Simulation summary

optB88-vdW predicts that a sheet of ZnSiS3 (R3m) (3 layers) has a DOS within ~0.2 eV of E_F of 0.255 states/eV per atom. r²SCAN gives CaMn2P2 (11-20) (P-3m1) (3.7 Å thick) a DOS within ~0.2 eV of E_F of 0.539 states/eV per atom, a near-E_F spin polarization of -46.90 % and a largest local spin magnetic moment μ_spin of 3.208 μ_B.